Computed values

compound  space group  system  method  result
rhombohedral CoCu3Al3  R3m, #160  +2.4% biaxial (0001) strain at constant perpendicular cell length  DFT-LDA  density of states within about 0.2 eV of the Fermi level 0.522 states/eV per atom; spin polarisation near the Fermi level -12.03 %; largest spin moment on one atom 0.494 μB
tetragonal ZrTaCu2  P4mm, #99  external pressure of 6 GPa  GGA-PBE  calculated band gap 0.0 eV